First-principles data

Be₆Sc₂C₄O (R-3m); r2SCAN; crystallographic density Dx 3.19 g cm⁻³; E_compound − E_competing phases -5 meV per atom; cohesion energy 5.80 eV atom⁻¹
InZn₂SbN₄ (I-4); r2SCAN; net magnetic moment μ 0.00 μ_B/atom
Pb₃SrOSe₃ (P4/mmm); r2SCAN+rVV10; volume per atom 26.9 Å³/atom
InPtRhSb (Pmma); r2SCAN+rVV10; crystallographic density Dx 11.40 g cm⁻³; cohesion energy 4.89 eV atom⁻¹; electronic DOS g(EF) 0.337 per eV per atom